Within MVS, BeCuInSe3 in Cm (remark: doubtful) is found to have a hole mass (harmonic mean over directions) of 0.505 m_e.

Zn5SSe4 in I-4 was studied in r2SCAN meta-GGA, where its hole mass (harmonic mean over directions) equals 0.304 m_e.

Within mBJ, tetragonal SnCdAgCuS₄ in No. 82 is found to have a hole mass (harmonic mean over directions) of 0.578 m_e.

SnSi5C6 in C222 was studied in DFT-LDA, where its hole mass (harmonic mean over directions) equals 0.521 m_e.

monoclinic ZrMg₂O₄ in No. 12 was studied in r2SCAN meta-GGA, where its hole mass (harmonic mean over directions) equals 0.992 m_e.

Mg2Sn2PAs3 in C2 was studied in DFT (PBEsol), where its hole mass (harmonic mean over directions) equals 0.151 m_e, its shear modulus (Hill average) equals 22.47 GPa, its Young's modulus (Hill average) equals 59.09 GPa, its Poisson's ratio (Hill average) equals 0.315, its longitudinal speed of sound in a polycrystal equals 4.450 km/s and its transverse speed of sound in a polycrystal equals 2.314 km/s.

Within PBEsol+SOC, trigonal HfSi₄C₅ in No. 156 is found to have a hole mass (harmonic mean over directions) of 0.705 m_e.

triclinic ordered RbSbS₀.₅Te₁.₅ in No. 1 was studied in AK13 (remark: doubtful), where its hole mass (harmonic mean over directions) equals 2.376 m_e.

tetragonal BaLiSF in No. 129 was studied in DFT (PBEsol) (remark: doubtful), where its hole mass (harmonic mean over directions) equals 1.038 m_e.

tetragonal ordered ZnSe₀.₇₅Te₀.₂₅ in No. 121 was studied in DFT (PBEsol), where its hole mass (harmonic mean over directions) equals 0.205 m_e, its shear modulus (Hill average) equals 27.41 GPa, its Young's modulus (Hill average) equals 71.48 GPa, its elastic constant C11 equals 83.90 GPa, its elastic constant C12 equals 49.19 GPa and its elastic constant C13 equals 49.29 GPa.

tetragonal MgCaRb₂As₂ in No. 115 was studied in r2SCAN meta-GGA (remark: doubtful), where its hole mass (harmonic mean over directions) equals 1.790 m_e.

monoclinic Hg₂Zn₄Se₂TeS₃ in No. 5 was studied in r2SCAN meta-GGA, where its hole mass (harmonic mean over directions) equals 0.241 m_e, its shear modulus (Hill average) equals 23.18 GPa, its Young's modulus (Hill average) equals 61.79 GPa, its Poisson's ratio (Hill average) equals 0.333 and its longitudinal speed of sound in a polycrystal equals 3.926 km/s.